ωB97X-D3(BJ) gives the transition state for the gas-phase silylation reaction InF3 + SiH4 → In(SiH3)F2 + HF (singlet path) an imaginary frequency ν‡ (absolute value) of 1272 cm^-1, an internuclear distance R(In–H) of the additional bond between the two reactant fragments of 2.00 Å, a Mayer bond order of the additional In–H bond between the two reactants of 0.14 and a Hirshfeld group charge Q of the atoms originating from the first reactant of -0.14 e.
ωB97X-D3(BJ) predicts that the transition state of the gas-phase reaction HfCpCl3 + Si(NH2)(OSiH3)3 → Hf(NH2)CpCl2 + SiCl(OSiH3)3 (singlet path; second reactant: a molecular model of an amino group on oxide; surface modeled: silicon oxynitride) (remark: another of the model's groups binds in the highest saddle, which may lie too low) has an imaginary frequency ν‡ (absolute value) of 34 cm^-1, an internuclear distance R(Hf–O) of the additional bond between the two reactant fragments of 2.31 Å, a Mayer bond order of the additional Hf–O bond between the two reactants of 0.32 and a Hirshfeld group charge Q of the atoms originating from the first reactant of 0.03 e.